DFT results

Pt6GeGaSi [P-6] | DFT-LDA (remark: doubtful: it includes the strain energy of another functional's geometry) | energy of mixing ΔE_mix (reference states: Pt6GeSi2 and Pt6GeGa2, both in space group P-6) -15.77 meV per atom